With sX-LDA, we obtain for a thin (11-20)-oriented layer of Ir1 K1 S2 (about 11 Å thick (on the ordered crystal's own axes), with Cs for the outermost K) an IP of 3.43 eV. With rVV10, we obtain for Ta substituting for Sn (next to 2 S and 4 Se) in Sn3GeS3Se5 (Pm) (1 in 6) (remark: doubtful) a cell spin magnetic moment of 0.223 Bohr magnetons and a highest spin magnetic moment among all atomic sites of 0.040 Bohr magnetons.